Simulation summary

F on O's site next to a vacancy of Sn in rutile SnO2 [P42/mnm] (charge -2, spin 1/2, about C1 symmetry, nucleus: Sn with 6 O at 1.93 to 2.12 Å, 2.1 Å from the atom with the most spin) was studied in PBEsol on HSE06 geometries (remark: the isotropic part lacks core polarization), where its a_iso(¹¹⁹Sn) equals 217 MHz and its anisotropic ¹¹⁹Sn hyperfine coupling constant b (A∥ = a + 2b) equals 4.86 MHz.